reaction chd* → cyclo[CH2CHCHCHCHCH]* + H* on Ru(0001) precovered with 3.1 Me-amd per nm², 1.59 nm² cell, Me-amd: N,N'-dimethylacetamidinate, chd: 1,3-cyclohexadiene by r2SCAN+rVV10//rev-vdW-DF2 (remark: the same calculation in rev-vdW-DF2 missed its lab check on clean surfaces' barriers; it binds differently on the clean surface; the clean surface's cell may differ in width) => ΔΔE_TS (covered − clean, each vs. gas phase) 2.56 eV